DFT results

La2CuGa4Al3 (P-4m2), neutral V(La), vs. pure elements, 30 atoms/cell by r2SCAN => E_form 3.7 eV
Sn6GeSi3 (P1), neutral V(Si) (next to 1 Ge and 3 Si), vs. pure elements, 30 atoms/cell by MACE-MPA-0 (machine-learned potential) (remark: doubtful: a label or description may not fit the structure that was computed) => E_form 0.7 eV
Ta3Nb2Au (P4/mmm), neutral Nb(Au), vs. pure elements, 24 atoms/cell by r2SCAN => E_form -0.1 eV
B1 InN, neutral Co(i), vs. pure elements, 32 atoms/cell by LDA (remark: doubtful: it includes the strain energy of another functional's geometry) => E_form 3.2 eV
SrPt5Sb (P-1), neutral Sr vacancy (18-fold site), 42-atom cell, from the pure elements by PET-OMAD-S (machine-learned potential) => E_form 4.0 eV
BaCuSn (P63/mmc), neutral V(Ba), vs. pure elements, 24 atoms/cell by r2SCAN => E_form 3.8 eV
La4BiTe7 (P-4m2), neutral V(Te) (site 4 of 5), vs. pure elements, 24 atoms/cell by MACE-MPA-0 (machine-learned potential) => E_form 3.1 eV
WCrCo2 (P4/mmm), neutral V(Cr), vs. pure elements, 32 atoms/cell by r2SCAN => E_form 2.1 eV
YAuO2 (R-3m), neutral V(Au), vs. pure elements, 28 atoms/cell by MACE-MPA-0 (machine-learned potential) => E_form 0.5 eV
Sr2PbO4-type Cd2SnO4, neutral Al(i), vs. pure elements, 28 atoms/cell by HSE06 (remark: doubtful: it includes the strain energy of another functional's geometry) => E_form 1.6 eV
Sn2GeSiO8 (P2/m), neutral Ge vacancy, 48-atom cell, from the pure elements by r2SCAN (remark: doubtful: it includes the strain energy of another functional's geometry) => E_form 12.4 eV
Ca2CoPt3Si4 (P-4m2), neutral Co(Pt) (5-fold site), vs. pure elements, 30 atoms/cell by r2SCAN => E_form 1.4 eV
MgZn3Si2O8 (C2), neutral Li(i), vs. pure elements, 28 atoms/cell by HSE06 (remark: doubtful: it includes the strain energy of another functional's geometry) => E_form 1.7 eV
BaSc2Pt2 (I4/mmm), neutral Sc(Ba), vs. pure elements, 25 atoms/cell by r2SCAN => E_form 0.7 eV
Y6SnP2S3 (P-1), neutral S-on-P antisite, 36-atom cell, from the pure elements by HSE06 (remark: doubtful: it includes the strain energy of another functional's geometry) => E_form -0.5 eV
Ti12InSn3 (Pmmm), neutral V(Ti) (site 4 of 5), vs. pure elements, 32 atoms/cell by SCAN+rVV10 (remark: doubtful: it includes the strain energy of another functional's geometry) => E_form 2.0 eV